First-principles data

ZnTiO3 (zinc metatitanate) (#148), 38% unlike-species pairs, R-3 ordering by MACE-MPA-0 (machine-learned potential) → total energy with respect to the R-3 configuration with 25% unlike-atom pairs 28.31 meV atom⁻¹